First-principles data

tetragonal GeO2, missing oxygen atom, net spin moment: 0 μB for charge +2, 1 μB for charge +1 by r2SCAN meta-GGA (remark: one charge is never the lowest (negative U); from an extrapolated curve; such values missed their lab check) => relaxation energy in charge state +1, from the equilibrium geometry of charge state +2 1.12 eV, Huang–Rhys factor S for relaxation in charge state +1 from the geometry of charge state +2 24
Ge–Si oxidation by ClO⁻(aq) in SiGe modeled as the Ge(SiH3)2(OH)-SiH3 cluster, 1 M etchant, +3 explicit H2O, multi-step oxidation by ωB97M-V/SMD//B3LYP-D4 (remark: this method missed its lab check; only the oxidant's O transfer was searched, and its Cl transfer may be much faster; ωB97M-V's barriers for Ge and SiGe are far above those from measured etch rates) => overall free-energy barrier ΔG‡ (25 °C, largest climb from the reactants or any earlier minimum) 38.8 kJ/mol, log10 of the per-bond transition state theory rate in s⁻¹ at 25 °C in 1 M etchant 6.0, log k2 (Eyring, per bond, k2 in M⁻¹ s⁻¹, 25 °C, infinite dilution) 6.0
missing O atom near the interface of an Al2SiO5 film on GaN(0001), interface 2: N-polar GaN (000-1) vs. amorphous Al2SiO5, site 3.7 Å inside the Al2SiO5, bonded to 1 Al + 1 Si by HSE06 hybrid DFT (remark: one site in one model; shallow levels aren't counted; includes a wider rearrangement of the stack; a lower structure may be missing) => equilibrium charge state with EF = E_VBM of GaN 2 e, stable defect charge state at EF = EC of GaN 0.00 e
reaction Co(tmeda)Cl2* → Co(tmeda)Cl* + Cl* on Co(0001), tmeda: tetramethylethylenediamine by harmonic transition-state theory on r²SCAN+rVV10//rev-vdW-DF2 (remark: the same calculation in rev-vdW-DF2 missed its lab check on barriers; a pose with a barely broken bond is lower; the path may not begin at the reactant's pose; it probably has a faster way to split; no saddle was found on the path; further bonds break past the saddle) => log10 of the backward rate constant in site⁻¹ s⁻¹ at 300 °C and unit coverages 12.9
amorphous In-Ga-Zn-O (In:Ga:Zn = 1:4:1), O atom (neighbours Ga at 1.82 Å (which has 5 O), Zn at 1.92 Å (4 O), Zn at 2.03 Å (5 O)), quenched sample no. 5, free of defects, convolved with a 1 eV broadening function, energies calibrated on the observed peak of ZnO by r²SCAN with half a core hole (remark: such values missed their lab check; a learned potential made the glass) => O K-edge onset energy (σ = 0.25 Mb) 532.19 eV, centroid energy of the O K-edge absorption spectrum between 528 and 548 eV 538.93 eV, position of the 1st of 2 absorption peaks at the O K edge 536.1 eV, position of the 2nd of 2 oxygen K-edge absorption peaks 539.3 eV
the reaction Al(CH3)Cl* → Al(CH3)* + Cl* on Rh(100) by RPBE//rev-vdW-DF2 (remark: this method puts whole depositions too far uphill) => reaction energy relative to isolated adsorbed species, without coadsorbate interactions -0.48 eV
GaN (0001) slab carrying 0.75 Cl per top Ga, etch step *GaCl + HCl(g) → *GaCl-Cl + H (on 1 N), where Cl is shared with Ga and Ga (HCl splitting its H-Cl bond), one Ga at the site coordinated before the step to N at 1.94, 1.95 and 1.97 Å and Cl at 2.17 Å, 1.05 nm² simulation cell by RPBE//r²SCAN+rVV10 (remark: not checked against measurements; a higher saddle may lie on the way; a lower path may exist; the polar slab has an unscreened field; the saddle covers only a later part of the step; the saddle covers only part of the step) => reverse barrier 1.01 eV
the gas-phase dissociation SeMe(OSiMe3)⁻ → Se(OSiMe3) + CH3⁻ by ωB97M-V//ωB97X-D3(BJ) (remark: not checked against measurements) => E_diss at 0 K 3.22 eV
ZrI3(ads) → ZrI2(ads) + I(ads) on Al-terminated D023-ZrAl3(110) by optB88-vdW//rev-vdW-DF2 (remark: this method puts whole depositions too far uphill) => reaction energy relative to isolated adsorbed species, without coadsorbate interactions -0.31 eV
amorphous In-Zn oxide (In:Zn = 2:1), O atom (bonded to 2 In and 1 Zn; 2.89 Å from the defect) at an O vacancy holding one H (charge +1; as H on metal; the missing O was bonded to 4 In; nearest metals In at 1.9 Å, In at 2.4 Å, In at 2.4 Å, In at 2.8 Å and Zn at 3.5 Å) by LAK on r²SCAN geometries (remark: such values missed their lab check; a learned potential made the glass) => ¹⁷O C_Q 5.02 MHz
antipolar Pbca-Hf0.5Zr0.5O2 with 3.12% O-site vacancies that are not charge-compensated, Hf16Zr16O62 SQS supercell, one configuration, matched to the polar phase's (001) plane at -2% biaxial strain, own lowest-energy orientation by r²SCAN+rVV10 => volume per cation 33.27 Å3, mean biaxial stress (tension positive) 1.1 GPa
amorphous Ga2O3, Ga atom (neighbours O at 1.83 and 1.91 Å; H at 1.56 Å; nearest metal Ga at 2.70 Å; 1.12 Å from the defect) at an O vacancy with one H 2.1 Å away (charge 0; as H on metal; the missing O was bonded to 3 Ga; the metals nearest to the vacant site are Ga at 1.1 Å, Ga at 1.8 Å, Ga at 3.0 Å, Ga at 3.5 Å and Ga at 3.7 Å) by HSE06 on r²SCAN geometries (remark: not checked against measurements; a learned potential made the glass; this method's Ga and In couplings were 30 to 70% too small in two measured radicals; the isotropic part lacks core polarization; this form is never the stable one in HSE06) => ⁶⁹Ga isotropic HFC constant 56.0 MHz, principal value of A(⁶⁹Ga) with the smallest magnitude -20.0 MHz, principal value of A(⁶⁹Ga) with the second-largest magnitude -24.0 MHz, principal ⁶⁹Ga hyperfine coupling constant of largest magnitude 213 MHz
rutile (TiO2), cobalt-for-titanium substitution, charge 0, spin 1/2, about C1 symmetry, nucleus: Ti with 6 O at 1.88 to 2.01 Å, 3.5 Å from the atom with the most spin by HSE06 hybrid DFT (remark: not checked against measurements; a lower, rearranged state exists) => nuclear quadrupole coupling constant CQ of ⁴⁷Ti -22.3 MHz, EFG asymmetry parameter η 0.05
MoF5(ads) on Si-terminated t-MoSi2(112) (F precoverage = 14.5 nm⁻²), slab cell with a surface area of 1.24 nm² by rev-vdW-DF2 (remark: the surface itself rearranges; the layer rearranges into a lower form than its reference; an adsorbed state may be short-lived; it may split as it lands; the layer has a lower arrangement that the search missed; may include a further rebuilding of the surface) => closest F(ads)–Si(surf) contact 1.79 Å, longest Mo-F bond length in the adsorbate 2.17 Å
HfH(NH)F* → Hf(NH)F* + H* on Hf/N-terminated HfN(100) by harmonic transition-state theory on r²SCAN+rVV10//rev-vdW-DF2 (remark: the same calculation in rev-vdW-DF2 missed its lab check on barriers) => log10 k_fwd (s⁻¹) at 200 °C 5.0, log10 k_fwd (s⁻¹) at 300 °C 6.4, log10 k_fwd (s⁻¹) at 400 °C 7.3, log10 of the backward rate constant in site⁻¹ s⁻¹ at 300 °C and unit coverages 8.7
Si-Si back-bond oxidation of edge SiHF-Si on an H-saturated Si10 cluster mimicking a (100) silicon face, by H2O2 and F⁻ in water, 3 additional explicit water molecules, 1 M preassociated etchant, stepwise oxidation by PBE0-D3(BJ)/SMD//B3LYP-D4 (remark: this method missed its lab check; no saddle was found, so a constrained structure stands in for it) => Gibbs free energy of the first transition state (Si-O bond formation) relative to the separated reactants at 25 °C 38.7 kJ/mol
amorphous In-Ga-Zn oxide (In:Ga:Zn = 2:3:1), Zn atom (bonded to 4 O at 1.96 to 2.09 Å), defect-free, quenched sample 7 by HSE06 on r²SCAN geometries (remark: such values missed their lab check; a learned potential made the glass) => ⁶⁷Zn quadrupolar coupling constant C_Q 10.4 MHz
4H-SiC in P63mc, No. 186, pair made of a nitrogen-for-carbon substitution and a missing silicon atom, C_h–Si_k site pair, total magnetization 1 μ_B (q = -2) and 0 μ_B (q = -3) by HISS (remark: such values missed their lab check) => luminescence band width at 0 K for capture of a hole by the defect with charge -3 0.45 eV
gaseous W(CH3)4Br by ωB97X-D3(BJ) => dipole moment μ 0.44 D
one Nb atom on free-standing monolayer InSe with one Se vacancy in the upper face by r²SCAN+rVV10 (remark: this method missed its lab check) => binding strength at the deepest site, measured from the isolated atom (positive if bound) 4.06 eV, energy change on moving one Nb atom from the bulk to its most stable site 2.70 eV, most favorable site energy, adatom on the perfect sheet as reference -1.69 eV
gas-phase reaction LaCp2(iPr) → LaCp2 + iPr by a collision-limit estimate on r²SCAN-D4//PBE0-D3(BJ) (remark: not checked against measurements) => upper-bound log10 k(p→∞) at 200 °C, with k in s⁻¹ -2.5, upper-bound log10 k(p→∞) at 300 °C, with k in s⁻¹ 1.6, upper-bound log10 k(p→∞) at 400 °C, with k in s⁻¹ 4.5
β-Si3N4(0001) with surface group densities of 6.0 nm⁻² for NH2 and 6.0 nm⁻² for NH, etch step (*N)2(*NH)Si(OCH3) + H2O(g) → (*N)2(*NH)Si(OH) + CH3OH(g) (H2O replacing OCH3), A_cell = 1.50 nm² by transition-state theory on HSE06-D3(BJ)//r²SCAN+rVV10 with a ωB97M-V cluster correction (remark: r2SCAN+rVV10 missed its lab check on barriers; a lower path may exist) => common logarithm of the rate in s⁻¹ per empty site for crossing the barrier from the gas at 1 Torr and 25 °C -34.3, common logarithm of the rate in s⁻¹ per empty site for crossing the barrier from the gas at 1 Torr and 250 °C -18.9, common logarithm of the rate in s⁻¹ per empty site for crossing the barrier from the gas at 1 Torr and 600 °C -10.6, base-10 logarithm of the first-order rate constant in s⁻¹ for reaction of the adsorbed reactant at 25 °C -30.9, base-10 logarithm of the first-order rate constant in s⁻¹ for reaction of the adsorbed reactant at 250 °C -12.5, base-10 logarithm of the first-order rate constant in s⁻¹ for reaction of the adsorbed reactant at 600 °C -2.8
amorphous InGaO_x (In/Ga = 2/1), 48 In atoms, quenched structure 3, no defects by r2SCAN meta-GGA (remark: not checked against measurements; a learned potential made the glass) => initial-state ΔBE(In 1s), avg. of the 17 atoms bonded to 5 O vs. avg. of all In 0.09 eV, initial-state ΔBE(In 1s), avg. of the 30 atoms bonded to 6 O vs. avg. of all In -0.05 eV
gaseous Rh(EtCp)(CO), name: carbonyl(ethylcyclopentadienyl)rhodium by binary-encounter-Bethe (BEB) theory on G0W0 levels//ωB97X-D3(BJ) (remark: not checked against measurements; a ground state's spin is unsure) => peak value of the total electron ionisation cross-section Q_ion 28.4 Å², incident electron energy at maximum ionization cross section 74 eV